the RPA on two polymorphs predicts that Mg2SiO4 (P-3m1) has a random phase approximation correction to the energy above the starting structure of 0.0 meV/atom, a RPA energy relative to the starting structure of 0.0 meV/atom and a RPA lowering of the energy relative to the starting structure of 0.0 meV/atom.
the RPA on two polymorphs predicts that beta-VO(PO4) has a random phase approximation correction to the energy above the starting structure of 0.0 meV/atom and a RPA energy relative to the starting structure of 0.0 meV/atom.